r2SCAN ΔSCF on r2SCAN+rVV10 geometries run on clean TiN(100) slab, surface Ti atom (bonded to 5 N, and to S of the adsorbate; 0.4 Å above the adsorbate-free surface's top heavy atom) beside adsorbed atomic S, coverage 0.86 per nm² (remark: its lab check passed, but had no case like this; its calibration, in a metal, may not carry over; a bond of the surface opens) finished: Ti 2p3/2 core-level binding energy relative to EF (calibrated against one experimental peak) = 455.19 eV